Computed values

We ran r2SCAN on the point defect Pt_Ga in zinc-blende gallium(III) phosphide (F-43m) (μ_tot(q = +1) = 2 μB, μ_tot(q = 0) = 3 μB) (remark: the spin is unsure; such values missed their lab check) and found that its FWHM at 0 K of the luminescence from electron capture by a centre of charge +1 is 0.12 eV.

When an extra Ga atom in amorphous HfO2 (charge +1, Fermi level at mid-gap, mean over cells' lowest sites) is calculated with PBEsol on r²SCAN geometries (remark: not checked against measurements; a learned potential made the glass; the glass settled further in some cells; this method may prefer other sites), the incorporation energy with respect to bulk Ga is 0.66 eV and the solution energy referenced to the isolated Ga atom is -2.40 eV.

We ran DLPNO-CCSD(T)/CBS//B3LYP-D4 plus ωB97M-V/SMD solvation on Ge–Si oxidation by HO2⁻(aq) in SiGe modeled as the Ge(SiH3)(OH)2-SiH3 cluster (1 further explicit water, etchant at 1 mol/L, an alternative to the lowest path found, multistep oxidation) (remark: this method missed its lab check; with so few waters the barrier may be far off; ωB97M-V's barriers for Ge and SiGe are far above those from measured etch rates) and found that its largest free energy barrier at 25 °C measured from the reactants or any preceding minimum is 38.5 kJ/mol.

We ran rev-vdW-DF2//r²SCAN+rVV10 on the reaction Hf* + 4 F* + 2 HCOOH(g) → Hf vacancy + HfF2(HCOO)2(g) + 2 HF(g) at a top Hf atom (originally bonded to 6 F; already out on the surface, 6.3 Å from its lattice site) on fluorinated monoclinic HfO2(-111), with 18.3 F per nm² (in a rebuilt form of the surface, 1.31 nm² cell) (remark: r2SCAN+rVV10 missed its lab check on which materials etch; the surface has many rebuilt forms, and lower ones may exist; the surface is metastable, as it has a lower form) and found that its overall reaction energy per atom removed is 2.46 eV.

When Si–O scission in Si(OH)3-OH by H3PO4(aq) (associative attack at 1 molar etchant, with 2 more water molecules included explicitly) is calculated with ωB97M-V/C-PCM//B3LYP-D4 (remark: this method missed its lab check), the ΔGPC relative to isolated reactants (T = 25 °C) is 2.6 kJ/mol.

We ran LDA + Kubo-Greenwood on PBEsol geometries on Sb randomly substituted for Al in nickel monoaluminide (NiAl) (Pm-3m) (2.8 defects per 100 lattice sites, i.e. 6% of the Al sublattice, static lattice, directionally averaged) and found that its ρ0 is 5.3 uOhm cm and its ρ_res/c (c = defect concentration) is 1.9 μΩ cm per % of sites.

We ran transition-state theory with Eckart tunneling on CCSD(T)//ωB97X-D3(BJ) on the gas-phase protolysis WOCl4 + CH3SH → WO(CH3S)Cl3 + HCl (remark: the same calculation in ωB97M-V missed its lab check on rates; its basis overbinds saddles with such heavy atoms, so the barrier is probably too low) and found that its log10 of the high-pressure-limit rate constant (cm³ molecule⁻¹ s⁻¹) at 100 °C is -17.0, its log10 of the high-pressure-limit rate constant (cm³ molecule⁻¹ s⁻¹) at 200 °C is -16.4, its log10 of the high-pressure-limit rate constant (cm³ molecule⁻¹ s⁻¹) at 300 °C is -16.0 and its log10 of the high-pressure-limit rate constant (cm³ molecule⁻¹ s⁻¹) at 400 °C is -15.7.

We ran binary-encounter-Bethe (BEB) theory on G0W0 levels//ωB97X-D3(BJ) on gaseous SnCl(NH2)3 (name: triamidochlorotin) (remark: not checked against measurements) and found that its total ionisation cross section σ_ion for 100 eV electrons is 14.9 Å², its total ionisation cross section σ_ion for 200 eV electrons is 11.7 Å², its total ionisation cross section σ_ion for 500 eV electrons is 6.81 Å² and its total ionisation cross section σ_ion for 1000 eV electrons is 4.10 Å².

We ran rev-vdW-DF2//r²SCAN+rVV10 on a neutral C atom on Si's site in clean Si(001)-2×1, strained by +3.0% in its plane (simulation cell of area 2.51 nm²) (remark: r2SCAN+rVV10 missed its lab check; a bare dimer is flat rather than buckled in some state; on this stretched face a flat dimer may be lower) and found that its segregation energy from the ninth atomic layer to the top atomic layer (negative if favourable) is -1.03 eV, its E_seg from layer 9 to layer 2, negative if favourable is -0.53 eV, its E(layer 3, between dimer rows) − E(layer 9), negative if favorable is 0.35 eV, its E_seg from layer 9 to layer 3 under a dimer row, negative if favourable is -0.60 eV, its E(layer 4, between dimer rows) − E(layer 9), negative if favorable is 0.32 eV and its E_seg(9→4, under a dimer row), negative if favourable is -0.87 eV.

When CH3CH2OH(ads) → CH3CH2O(ads) + H(ads) on Ir(111) at a Cl precoverage of 7.8 nm⁻² (A = 1.03 nm²) is calculated with harmonic transition-state theory on optB88-vdW//rev-vdW-DF2 (remark: the same calculation in rev-vdW-DF2 missed its lab check on clean surfaces' barriers; the layer rearranges into a higher form than its reference, and a lower one may exist; the search may have missed a lower arrangement of the layer), the log10(k1/s⁻¹), forward step, T = 200 °C is -0.7, the log10(k1/s⁻¹), forward step, T = 300 °C is 1.6, the log10(k1/s⁻¹), forward step, T = 400 °C is 3.3, the log10 of the backward rate constant in site⁻¹ s⁻¹ at 300 °C and unit coverages is 9.1 and the log10 of the reactive sticking coefficient at 300 °C, neglecting site blocking by the layer is -9.0.

When a normal Si–N bond close to the interface of nitrided SiO2 on Si(001) (1.5 Å into the amorphous SiO2 from interface 1, total charge 0, reaction: Si-N + NH3 → Si-NH2 + H-N) is calculated with HISS (remark: one path at one site in one model; not checked against measurements), the activation barrier in the forward direction is 0.82 eV, the back-reaction barrier, Eb,rev is 0.35 eV and the reaction energy, ΔE is 0.47 eV.

When the Mn_Ga-H_i complex in wurtzite gallium(III) nitride (P6_3mc) (lowest formation energy configuration for each q) is calculated with HSE06 (remark: the pair may not be bound; not checked against measurements), the (+2/+1) charge transition level above the VBM is 0.27 eV, the linear pressure coefficient of ε(+2/+1) − E_VBM is -1 meV/GPa and the d(EC − ET)/dp, +2/+1 level is 39 meV/GPa.